DFT results

compound	symmetry	system	theory	remark	result
Zr2TiO	C2/c	-	HSE06	-	mean density of states in a window of roughly ±0.4 eV centred on E_F 0.398 states/eV per atom; maximum phonon frequency at Γ (simulation cell) 490.0 1/cm; formation energy referenced to the R-3c phases of Zr3O and Ti3O 54.80 meV per atom
GaAl3N3P	Amm2	-	HSE06	-	formation energy per atom -0.8 eV/atom
monoclinic Ca1 K2 S4 Sn1	P2/m	-	vdW-DF2	without LO-TO splitting	highest optical phonon frequency at Γ 263 1/cm
HfReSn2S8	C2/m	-	PET-MAD-S 1.6 (machine-learned potential)	-	B_0 40 GPa
zinc-blende HgSe	F-43m	-1.5% uniaxial strain along [111], other dimensions held	N12	-	E_strained − E_unstrained 1.722 meV per atom; uniaxial normal stress (compression negative) -1.152 GPa
SrMg2InGe	I4mm	-	LDA	-	mean density of states in a window of roughly ±0.2 eV centred on E_F 0.271 states/eV per atom
tetragonal Rh1 V2 W1	P4/mmm	-	PBEsol	-	elastic stiffness coefficient c33 397.1 GPa; elastic stiffness coefficient c44 96.09 GPa; free-carrier plasma energy averaged over all directions 4.360 eV; ħω_p,ab 4.569 eV; free-carrier plasma energy in the c direction 3.910 eV; bulk resistivity × MFP, directional mean 8.518 10⁻¹⁶ Ω m²
trigonal dicesium hexachloroplutonate	P-3m1	-	PBEsol+U+SOC	-	maximum local spin moment 3.962 μB; maximum magnitude of the site-projected orbital moment 2.795 μB
monoclinic Mg1 S2 Te2 Zn3	C2	ε_[100] = -1.6%, uniaxial	PBEsol	without LO-TO splitting	highest optical phonon frequency at Γ 351 1/cm
TlAlPAs	R3m	-	PET-OMAD-S (machine-learned potential)	-	elastic stiffness coefficient c44 24.65 GPa; Poisson's ratio (Voigt–Reuss–Hill average) 0.291; longitudinal sound velocity v_l (polycrystalline) 4.215 km/s; polycrystalline transverse sound velocity 2.288 km/s; Debye temperature derived from elastic moduli 260.2 K
monoclinic Ge1 Mo1 O2	C2/m	-	PBEsol	doubtful: it relaxed to a cell whose proportions differ from the given one's by over 8%	formation energy per atom -1.3 eV/atom
PtPdAgGa	Cmm2	-	PBEsol	-	mean atomic volume 15 Å³/atom
orthorhombic Ga1 In1 La1 Sn1	Pmmm	-	HSE06	doubtful: it includes the strain energy of another functional's geometry	formation energy per atom -0.6 eV/atom
orthorhombic Se3 Te1 Zn4	Pmm2	shear strain of +3.6% between the [100] and [001] directions	GLLB-SC	-	calculated energy gap 1.7 eV
tetragonal Ge1 Mn1 Sr1	P4/nmm	-	PBEsol	-	magnetic moment per atom 0.7 μ_B/atom
tetragonal Ca4 Se3 Te1	I4/mmm	-	ωB97X	-	calculated lowest direct band-gap energy E_dir 7.139 eV